Computed values

At the PBEsol + Landauer transport level, Si on the Ni site at the (011) twin boundary in MnP-type NiSi (number of solute atoms per unit GB area = 1.51 nm⁻²) (remark: the same calculation in r2SCAN missed its lab check on pure metals' clean boundaries; may not be converged) shows an additional specific resistance due to the solute of 0.010 fΩ m², a RA of 1.79 fΩ m², a ⟨R⟩, average electron reflection probability of 50.5 % and a G/A (Landauer) of 0.2825 ×10¹⁵ S/m². According to HSE06-D3//r2SCAN+rVV10, HNEtMe adsorbed on amorphous SiO2 with 4.1 OH per nm² (coverage 0.69 per nm², reacted: C3H10N (with H from the surface, unbound)) (remark: the same calculation in r2SCAN+rVV10 missed its lab check; one small patch, and a learned potential made the glass; the surface is metastable, as it has a lower form; other products may be lower) has a ΔE_ads, reactive, from the gas phase (exothermic < 0) of -1.18 eV.